Q: What does r2SCAN meta-GGA give for orthorhombic Gd3ReO7 (space group Cmcm)?
A: The 2p orbital population per O atom (occupied states) is 4.9 and the centre of gravity of the occupied O 2p states with respect to the top of the valence band is -4.23 eV.

Q: What does r2SCAN meta-GGA give for LiHf2N3 (space group Cmcm)?
A: The energy spacing of the two uppermost valence bands is 0.09 eV.

Q: What does r2SCAN+rVV10 give for monoclinic MgSb2F8 (space group C2/m)?
A: The hole effective mass at 3° from the c axis is 0.79 m0, the hole mass along the b-axis is 5.0 m0 and the effective hole mass along a direction tilted 3° from the normal to the b–c plane is 16 m0.

Q: What does r2SCAN meta-GGA give for Nb2Ga3Al4 (space group C2/m) (remark: metallic, and in good metals electrons carry most of the heat)?
A: The bulk modulus divided by modulus of rigidity is 1.75, the speed of sound (longitudinal) is 6.01 km/s, the v_t is 3.42 km/s, the average elastic wave velocity v_m is 3.80 km/s, the characteristic Debye temperature Θ is 449 K and the glass limit of κ_lat is 1.1 W/(m·K).

Q: What does r2SCAN meta-GGA give for hexagonal ReIr3 (space group P6_3/mmc)?
A: The mean Bader atomic volume of rhenium is 12.9 Å^3 and the mean Bader atomic volume of iridium is 14.7 Å^3.

Task: estimate the r2SCAN meta-GGA result for monoclinic La2PdAl2 (space group C2/m).
Answer: energy width ΔE of the hyperbolic window 0.00 eV and average imaginary part of the interband relative permittivity (800–2500 nm) 43

Task: estimate the r2SCAN meta-GGA result for hexagonal Hf6GeSb2 (space group P-62m).
Answer: average net Bader charge per Hf atom 0.96 e, average net Bader charge per Ge atom -2.05 e and average net Bader charge per Sb atom -1.87 e

Task: estimate the r2SCAN+U result for tetragonal BaLaNiO4 (space group I4mm).
Answer: normalized volume derivative of the magnetic moment, (V/M)(dM/dV) 1.27 and K 133 GPa

Task: estimate the r2SCAN meta-GGA result for cubic MgCoNiAl (space group F-43m).
Answer: mean Bader atomic volume of magnesium 4.8 Å^3, mean Bader atomic volume of cobalt 18.6 Å^3, mean Bader atomic volume of nickel 18.8 Å^3 and mean Bader atomic volume of aluminum 7.9 Å^3

Task: estimate the r2SCAN meta-GGA result for BaF (space group Fddd).
Answer: average net Bader charge per Ba atom 0.90 e and average net Bader charge per F atom -0.90 e

Task: estimate the r2SCAN meta-GGA result for monoclinic AcAg2O4 (space group C2/c).
Answer: 2p orbital population per O atom (occupied states) 4.8 and centre of gravity of the occupied O 2p states with respect to the top of the valence band -2.96 eV

Q: What does HSE06 hybrid DFT give for LiMnBr4 (space group P-1)?
A: The calculated direct gap E_g^dir is 1.63 eV.